Relaxed structures from a DFT study of As on Ga's site at the P core of the perfect 60° dislocation in GaP (F-43m)

They can include metastable forms and reference structures, such as a clean host or a free molecule. Learned potentials proposed many of the starting structures, and made any amorphous part.

The defect in the dipole's cell (AsGa287P288), relaxed in r2SCAN:
576
Lattice="18.2202 -18.9769 -0.8794 21.7806 18.9769 0.4988 0 0 15.4207" pbc="T T T"
P 23.844 -0.412 -0.226
P 22.115 -3.562 0.003
Ga 17.596 -2.773 -0.013
Ga 24.331 -2.755 0.006
P 20.067 -6.722 0.148
Ga 22.283 -5.93 0.127
P 15.443 -3.613 0.079
P 19.854 -16.211 0.192
Ga 15.507 -15.425 0.246
Ga 22.142 -15.41 0.19
P 22.301 -13.037 0.218
Ga 17.87 -12.254 0.246
Ga 24.572 -12.269 0.236
P 17.909 -9.892 0.248
P 24.622 -9.872 0.214
Ga 20.124 -9.089 0.205
P 26.88 -6.644 0.191
Ga 15.635 -5.96 0.208
P 29.165 -3.29 0.175
P 10.463 -0.339 0.23
P 15.655 -13.068 0.304
Ga 26.877 -9.068 0.253
Ga 29.133 -5.755 0.254
Ga 13.535 -9.137 0.361
P 13.475 -6.811 0.365
P 11.333 -9.902 0.483
As 11.368 -2.708 0.457
Ga 31.622 -2.634 0.469
Ga 9.197 -6.059 0.581
P 38.891 -0.424 0.636
P 6.955 -6.724 0.691
P 9.268 -3.721 0.671
P 32.245 -0.312 0.704
Ga 34.559 0.423 0.666
Ga 4.989 -2.748 0.839
P 35.062 2.756 0.805
Ga 33.122 6.763 0.924
P 5.502 -0.429 1.044
Ga 7.836 0.346 1.045
Ga 1.17 0.421 1.011
Ga 30.905 3.811 0.964
P 30.896 6.106 1.021
P 8.466 2.662 1.108
P 28.746 3.006 1.117
Ga 28.704 9.923 1.124
Ga 10.891 3.316 1.224
P 10.878 5.781 1.212
Ga 26.509 6.827 1.197
P 13.134 9.089 1.232
P 26.491 9.158 1.215
P 24.346 5.962 1.306
Ga 13.122 6.663 1.28
P 19.877 9.076 1.33
Ga 15.39 9.878 1.303
Ga 22.094 9.883 1.306
P 22.155 12.244 1.336
P 15.454 12.271 1.309
Ga 24.371 13.065 1.296
P 15.604 2.715 1.405
Ga 17.821 3.533 1.437
Ga 24.462 3.609 1.364
P 17.689 5.908 1.358
Ga 19.908 6.708 1.355
Ga 17.727 13.034 1.352
P 17.921 15.402 1.412
P 24.545 15.419 1.374
Ga 20.208 16.21 1.42
P 13.808 -0.546 1.475
P 22.313 2.757 1.451
Ga 15.967 0.347 1.579
P 20.518 -0.42 1.675
P 27.156 -0.337 1.701
Ga 22.687 0.409 1.66
P 18.748 -3.574 1.934
Ga 20.935 -2.768 1.899
P 25.57 -3.509 1.977
Ga 14.323 -2.84 2.008
Ga 27.825 -2.653 2.031
Ga 29.067 0.872 1.963
Ga 18.788 -15.408 2.127
Ga 21.195 -12.245 2.147
P 21.244 -9.873 2.135
Ga 23.483 -9.084 2.132
P 16.747 -6.747 2.135
P 23.447 -6.702 2.07
Ga 18.935 -5.933 2.067
Ga 25.683 -5.893 2.094
P 16.542 -16.238 2.161
P 18.955 -13.044 2.167
Ga 14.603 -12.252 2.245
P 27.997 -9.909 2.199
Ga 16.813 -9.1 2.181
P 30.267 -6.611 2.212
P 14.62 -9.915 2.276
Ga 12.401 -6.125 2.349
Ga 10.226 -9.165 2.429
Ga 32.558 -5.884 2.352
P 12.278 -3.836 2.424
P 32.715 -3.496 2.404
P 10.207 -6.859 2.497
Ga 35.064 -2.754 2.465
Ga 5.869 -5.959 2.639
P 35.571 -0.419 2.582
Ga 37.86 0.398 2.572
P 5.981 -3.624 2.723
Ga 8.194 -2.932 2.664
Ga 31.358 0.691 2.674
Ga 34.101 3.64 2.752
P 34.177 5.967 2.831
P 2.198 -0.398 2.935
P 31.897 2.963 2.861
P 8.757 -0.672 2.996
Ga 4.485 0.415 2.966
P 5.004 2.754 2.998
Ga 7.35 3.495 3.032
Ga 29.803 6.836 2.97
P 29.775 9.143 3.031
Ga 27.647 3.764 3.065
P 7.463 5.889 3.053
P 27.608 6.074 3.107
Ga 9.75 6.635 3.118
Ga 12.009 9.929 3.14
P 12.161 2.61 3.191
P 14.3 5.887 3.229
Ga 23.23 6.741 3.237
P 16.521 9.079 3.238
P 23.195 9.095 3.225
Ga 25.39 9.918 3.157
P 25.435 12.259 3.203
Ga 12.616 0.24 3.314
P 25.568 2.807 3.297
Ga 14.397 3.493 3.293
P 21.039 5.923 3.287
Ga 16.539 6.695 3.272
Ga 18.761 9.867 3.257
P 18.829 12.238 3.276
Ga 21.072 13.04 3.272
P 21.268 15.403 3.337
Ga 23.516 16.239 3.316
P 18.993 2.747 3.388
Ga 21.181 3.56 3.363
P 17.173 -0.434 3.556
P 23.843 -0.412 3.628
Ga 19.349 0.391 3.56
Ga 25.974 0.482 3.583
Ga 17.61 -2.772 3.844
P 15.466 -3.622 3.939
P 22.115 -3.561 3.856
Ga 24.331 -2.754 3.86
P 19.852 -16.211 4.048
Ga 22.139 -15.41 4.048
P 20.067 -6.722 4.002
P 26.88 -6.644 4.046
Ga 22.282 -5.929 3.981
P 29.165 -3.291 4.031
Ga 15.506 -15.426 4.101
P 22.299 -13.036 4.074
Ga 17.869 -12.253 4.101
Ga 24.57 -12.268 4.093
P 17.909 -9.892 4.104
P 24.621 -9.872 4.071
Ga 20.123 -9.088 4.06
Ga 26.877 -9.069 4.108
Ga 15.646 -5.968 4.071
Ga 29.133 -5.755 4.109
P 10.662 -0.67 4.109
P 15.655 -13.068 4.16
Ga 13.545 -9.161 4.235
P 11.333 -9.898 4.337
P 13.501 -6.844 4.255
Ga 11.181 -2.941 4.287
Ga 31.622 -2.634 4.325
Ga 9.111 -6.13 4.449
P 6.889 -6.784 4.549
P 38.889 -0.424 4.491
Ga 34.558 0.423 4.521
P 9.087 -3.842 4.565
P 32.244 -0.312 4.56
Ga 5.012 -2.746 4.683
P 35.062 2.755 4.66
Ga 30.904 3.812 4.819
Ga 33.121 6.766 4.779
P 5.521 -0.424 4.889
Ga 7.866 0.313 4.906
Ga 1.168 0.421 4.867
P 30.895 6.107 4.876
P 8.483 2.644 4.96
P 28.746 3.006 4.971
Ga 28.671 9.88 4.981
Ga 10.906 3.322 5.083
P 10.879 5.779 5.065
Ga 13.124 6.66 5.135
Ga 26.498 6.808 5.052
P 13.134 9.087 5.087
P 26.465 9.132 5.071
Ga 24.377 13.068 5.147
Ga 24.458 3.601 5.219
P 17.693 5.915 5.213
P 24.337 5.951 5.162
Ga 19.911 6.713 5.21
P 19.879 9.08 5.184
Ga 15.39 9.876 5.158
Ga 22.096 9.886 5.16
P 22.158 12.247 5.188
P 15.454 12.27 5.164
Ga 17.727 13.033 5.206
P 24.558 15.424 5.22
P 13.858 -0.516 5.349
P 15.615 2.727 5.261
P 22.309 2.753 5.306
Ga 17.83 3.543 5.292
P 17.921 15.402 5.267
Ga 20.208 16.21 5.274
Ga 16.006 0.368 5.444
P 20.515 -0.421 5.529
Ga 22.684 0.406 5.514
P 27.156 -0.336 5.556
P 18.756 -3.575 5.792
P 25.57 -3.508 5.831
Ga 14.345 -2.813 5.841
Ga 20.94 -2.768 5.756
Ga 29.067 0.872 5.817
P 23.447 -6.7 5.924
Ga 18.94 -5.934 5.925
Ga 25.683 -5.892 5.949
Ga 27.825 -2.653 5.885
P 16.541 -16.24 6.016
Ga 18.786 -15.409 5.983
P 18.954 -13.045 6.022
Ga 21.194 -12.244 6.002
P 21.244 -9.872 5.99
Ga 16.816 -9.103 6.04
Ga 23.482 -9.082 5.986
P 16.754 -6.751 5.997
Ga 14.606 -12.263 6.108
P 14.629 -9.929 6.145
P 27.998 -9.912 6.053
P 30.268 -6.613 6.067
Ga 12.38 -6.041 6.169
Ga 32.558 -5.885 6.207
P 12.261 -3.72 6.176
Ga 10.232 -9.16 6.287
P 10.207 -6.854 6.347
P 32.715 -3.497 6.259
Ga 35.066 -2.756 6.321
P 35.569 -0.42 6.437
Ga 37.857 0.396 6.426
Ga 5.848 -5.967 6.5
Ga 8.138 -2.965 6.533
Ga 31.358 0.692 6.529
P 5.93 -3.629 6.601
Ga 34.1 3.639 6.606
P 31.896 2.963 6.716
P 34.176 5.967 6.685
P 2.206 -0.399 6.786
Ga 4.498 0.412 6.816
Ga 29.804 6.836 6.827
P 8.76 -0.7 6.853
P 5.009 2.752 6.85
Ga 7.361 3.482 6.884
Ga 27.647 3.763 6.921
P 7.464 5.88 6.905
P 29.777 9.144 6.885
P 12.166 2.613 7.048
P 27.609 6.073 6.963
Ga 9.75 6.63 6.973
Ga 12.009 9.927 6.995
Ga 25.381 9.912 7.014
P 14.302 5.888 7.085
P 21.037 5.922 7.142
Ga 16.541 6.697 7.128
Ga 23.228 6.738 7.093
P 16.521 9.08 7.093
P 23.188 9.092 7.081
Ga 18.763 9.867 7.112
P 18.831 12.238 7.13
P 25.418 12.252 7.063
Ga 21.074 13.041 7.125
Ga 12.614 0.242 7.166
P 18.996 2.75 7.243
P 25.568 2.806 7.152
Ga 14.403 3.496 7.15
Ga 21.182 3.561 7.219
P 21.272 15.403 7.188
Ga 23.522 16.238 7.165
P 17.186 -0.427 7.421
Ga 19.359 0.395 7.42
Ga 25.974 0.481 7.438
P 23.843 -0.412 7.483
P 22.117 -3.561 7.713
Ga 17.618 -2.767 7.698
Ga 24.332 -2.754 7.716
Ga 22.285 -5.929 7.838
P 15.472 -3.609 7.785
P 19.853 -16.213 7.901
Ga 22.142 -15.41 7.9
P 22.299 -13.036 7.928
Ga 24.57 -12.266 7.942
P 24.621 -9.871 7.922
Ga 20.126 -9.089 7.917
P 20.071 -6.723 7.86
P 26.88 -6.644 7.9
Ga 15.639 -5.957 7.919
P 29.164 -3.291 7.885
Ga 15.507 -15.432 7.959
P 15.659 -13.077 8.018
Ga 17.871 -12.256 7.958
P 17.913 -9.895 7.961
Ga 26.877 -9.068 7.962
Ga 29.133 -5.755 7.964
P 10.658 -0.656 7.976
Ga 13.532 -9.131 8.074
P 13.477 -6.803 8.078
Ga 11.185 -2.925 8.106
P 11.333 -9.9 8.192
Ga 31.622 -2.634 8.18
Ga 9.11 -6.128 8.3
P 38.889 -0.425 8.344
P 6.888 -6.784 8.403
P 9.095 -3.839 8.418
P 32.244 -0.312 8.415
Ga 34.557 0.422 8.377
P 35.061 2.755 8.515
Ga 4.979 -2.746 8.554
Ga 33.123 6.765 8.633
P 5.516 -0.428 8.746
Ga 1.167 0.419 8.716
Ga 30.904 3.811 8.674
P 30.896 6.106 8.732
Ga 7.869 0.302 8.756
P 8.485 2.638 8.816
P 28.746 3.006 8.827
Ga 28.671 9.88 8.834
Ga 10.906 3.321 8.939
P 10.879 5.779 8.921
Ga 26.498 6.807 8.907
P 13.134 9.087 8.942
P 26.465 9.131 8.926
P 24.336 5.95 9.017
Ga 13.125 6.66 8.991
P 19.876 9.078 9.041
Ga 15.391 9.877 9.013
Ga 22.092 9.884 9.017
P 22.151 12.245 9.046
P 15.456 12.27 9.019
Ga 24.367 13.065 9.007
P 15.616 2.728 9.118
Ga 17.831 3.543 9.147
Ga 24.458 3.6 9.075
P 17.693 5.915 9.068
Ga 19.91 6.712 9.066
Ga 17.729 13.033 9.062
P 17.925 15.402 9.122
P 24.535 15.421 9.085
Ga 20.215 16.208 9.129
P 13.852 -0.512 9.207
P 22.31 2.753 9.161
Ga 16.002 0.37 9.303
P 20.518 -0.421 9.388
P 27.155 -0.337 9.411
Ga 22.687 0.406 9.372
P 18.755 -3.573 9.649
Ga 20.94 -2.768 9.612
P 25.57 -3.508 9.688
Ga 14.348 -2.809 9.69
Ga 27.825 -2.653 9.741
Ga 29.067 0.871 9.673
Ga 18.789 -15.411 9.837
P 21.246 -9.873 9.846
Ga 23.484 -9.084 9.842
P 16.751 -6.747 9.844
P 23.448 -6.702 9.781
Ga 18.938 -5.932 9.777
Ga 25.684 -5.893 9.805
P 16.544 -16.242 9.873
P 18.956 -13.046 9.878
Ga 21.196 -12.245 9.857
P 27.998 -9.908 9.907
Ga 16.814 -9.099 9.891
P 30.268 -6.611 9.921
Ga 14.604 -12.255 9.954
P 14.623 -9.918 9.981
Ga 12.379 -6.04 10.019
P 12.264 -3.721 9.995
Ga 10.232 -9.161 10.142
Ga 32.559 -5.884 10.061
P 32.716 -3.496 10.113
P 10.207 -6.857 10.198
Ga 35.067 -2.755 10.175
P 35.571 -0.42 10.292
Ga 37.861 0.395 10.283
Ga 5.848 -5.968 10.354
Ga 8.134 -2.961 10.38
Ga 31.358 0.692 10.385
P 5.928 -3.631 10.456
Ga 34.1 3.64 10.462
P 34.177 5.967 10.541
P 2.194 -0.399 10.639
P 31.896 2.963 10.572
P 8.743 -0.694 10.717
Ga 4.479 0.414 10.662
P 5.009 2.753 10.704
Ga 7.36 3.496 10.732
Ga 29.804 6.836 10.682
P 29.777 9.144 10.739
Ga 27.647 3.763 10.776
P 7.462 5.89 10.754
P 27.609 6.073 10.818
Ga 9.75 6.636 10.826
Ga 12.01 9.93 10.849
P 12.164 2.612 10.905
P 14.301 5.888 10.941
Ga 23.228 6.737 10.949
P 16.521 9.08 10.95
P 23.188 9.091 10.937
Ga 25.381 9.911 10.869
P 25.418 12.251 10.919
Ga 12.598 0.236 11.024
P 25.568 2.805 11.008
Ga 14.4 3.494 11.007
P 21.037 5.921 10.998
Ga 16.54 6.696 10.984
Ga 18.762 9.867 10.969
P 18.83 12.238 10.988
Ga 21.073 13.04 10.985
Ga 23.52 16.236 11.034
P 18.995 2.748 11.099
Ga 21.182 3.56 11.075
P 21.27 15.402 11.051
P 17.179 -0.428 11.279
P 23.844 -0.413 11.34
Ga 19.355 0.393 11.277
Ga 25.975 0.481 11.294
P 15.463 -3.613 11.639
P 22.115 -3.562 11.57
Ga 17.611 -2.769 11.555
Ga 24.331 -2.755 11.572
P 20.068 -6.722 11.714
Ga 22.283 -5.93 11.693
P 29.165 -3.29 11.741
P 19.855 -16.212 11.757
Ga 15.507 -15.426 11.812
Ga 22.143 -15.411 11.755
P 22.301 -13.037 11.784
Ga 17.87 -12.254 11.812
Ga 24.572 -12.268 11.799
P 17.91 -9.892 11.814
P 24.622 -9.872 11.779
Ga 20.124 -9.088 11.771
Ga 26.877 -9.068 11.818
P 26.88 -6.644 11.756
Ga 15.644 -5.96 11.771
Ga 29.134 -5.754 11.819
P 10.643 -0.664 11.841
P 15.655 -13.068 11.87
Ga 13.538 -9.142 11.92
P 13.487 -6.818 11.917
Ga 11.178 -2.933 11.919
P 11.334 -9.9 12.046
Ga 31.623 -2.634 12.034
Ga 9.112 -6.131 12.149
P 38.891 -0.426 12.202
Ga 34.559 0.422 12.231
P 6.89 -6.784 12.257
P 9.097 -3.843 12.258
P 32.246 -0.312 12.27
Ga 5.003 -2.753 12.422
P 35.062 2.755 12.37
Ga 30.904 3.813 12.53
Ga 33.122 6.765 12.489
P 5.487 -0.427 12.59
Ga 1.17 0.42 12.577
Ga 7.797 0.357 12.574
P 30.896 6.108 12.588
P 8.482 2.669 12.663
P 28.746 3.008 12.684
Ga 28.672 9.88 12.687
Ga 10.905 3.337 12.79
P 10.881 5.79 12.774
Ga 13.126 6.667 12.845
Ga 26.498 6.808 12.762
P 13.135 9.092 12.797
P 26.465 9.132 12.781
Ga 24.458 3.601 12.93
P 17.692 5.912 12.924
P 24.337 5.95 12.872
Ga 19.91 6.711 12.921
P 19.878 9.078 12.897
Ga 15.391 9.879 12.869
Ga 22.095 9.884 12.873
P 22.156 12.245 12.904
P 15.455 12.272 12.875
Ga 17.727 13.034 12.918
Ga 24.373 13.065 12.866
P 24.551 15.419 12.949
P 15.611 2.724 12.975
P 22.309 2.752 13.017
Ga 17.827 3.539 13.002
P 17.921 15.402 12.978
Ga 20.209 16.209 12.987
P 13.837 -0.528 13.064
P 20.516 -0.422 13.243
Ga 15.988 0.361 13.159
Ga 22.685 0.405 13.227
P 27.157 -0.336 13.267
P 18.748 -3.574 13.505
P 25.571 -3.508 13.543
Ga 14.324 -2.831 13.543
Ga 20.935 -2.769 13.468
Ga 29.068 0.873 13.528
P 23.447 -6.702 13.636
Ga 18.935 -5.934 13.634
Ga 27.826 -2.653 13.596
P 16.542 -16.238 13.727
Ga 18.788 -15.409 13.692
P 18.956 -13.044 13.732
Ga 21.196 -12.245 13.712
P 21.245 -9.873 13.701
Ga 16.813 -9.099 13.747
Ga 23.484 -9.084 13.697
P 16.747 -6.747 13.702
Ga 25.684 -5.893 13.66
Ga 14.603 -12.251 13.811
P 14.621 -9.914 13.839
P 27.998 -9.908 13.764
P 30.268 -6.611 13.777
P 12.242 -3.78 13.795
Ga 12.382 -6.082 13.856
Ga 32.558 -5.884 13.917
Ga 10.231 -9.169 13.998
P 10.209 -6.864 14.045
P 32.715 -3.496 13.969
Ga 35.065 -2.754 14.031
P 35.571 -0.419 14.148
Ga 37.86 0.398 14.138
Ga 5.864 -5.961 14.212
Ga 8.188 -2.915 14.207
Ga 31.359 0.691 14.239
P 5.981 -3.629 14.326
Ga 34.101 3.64 14.317
P 31.898 2.963 14.426
P 34.177 5.967 14.396
P 8.669 -0.623 14.511
P 2.202 -0.4 14.499
Ga 4.493 0.414 14.53
Ga 29.804 6.837 14.539
P 5.01 2.753 14.56
Ga 7.354 3.496 14.589
Ga 27.647 3.765 14.633
P 7.465 5.89 14.613
P 29.777 9.146 14.593
P 27.609 6.076 14.673
Ga 9.752 6.636 14.685
Ga 12.009 9.93 14.706
Ga 25.388 9.915 14.726
Ga 12.563 0.264 14.85
P 12.167 2.638 14.755
P 14.305 5.899 14.795
Ga 16.542 6.701 14.839
Ga 23.229 6.739 14.805
P 16.523 9.083 14.805
P 23.193 9.093 14.793
Ga 18.763 9.869 14.824
P 18.83 12.239 14.842
P 25.432 12.255 14.777
Ga 21.072 13.041 14.839
P 25.568 2.807 14.863
Ga 14.401 3.509 14.86
Ga 21.18 3.56 14.93
P 21.038 5.922 14.853
P 21.267 15.402 14.904
Ga 23.515 16.238 14.885
P 18.993 2.746 14.954
P 17.176 -0.433 15.13
Ga 19.351 0.392 15.131
Ga 25.975 0.482 15.149
